- Ta3Te4 (#12): DFT-PBEsol (remark: doubtful: it includes the strain energy of another functional's geometry) formation energy per atom -0.25 eV atom⁻¹
- ScSbSeTe2, 2D form: DFT-r2SCAN formation energy per atom -0.84 eV atom⁻¹